Calculated properties

compound & system & functional & Si-Si distance at the transition state (a bond that the reaction forms) [Å] & Cl-Si distance at the transition state (a bond that the reaction forms) [Å] & Si-Cl distance at the transition state (a bond that the reaction breaks) [Å] & lower bound on the transition state's imaginary frequency [cm-1] \\
\hline
otherwise H-terminated Si(001)-(2×1) & reaction SiCl4(g) → SiCl3* + Cl* (dissociative adsorption) at the two atoms of one dimer (bare Si and bare Si), surface supercell of 2.36 nm² & r2SCAN+rVV10 & 3.24 & 2.41 & 2.16 & 123 \\